Computed values

G0W0+BSE run on xenotime YPO4 [I4_1/amd, no. 141] finished: E_b (lowest direct exciton) = 1.011 eV, lowest optically allowed excitonic transition energy = 8.053 eV, index of refraction at 589 nm (excitons included) = 1.779 [experiment: refractive index 1.72]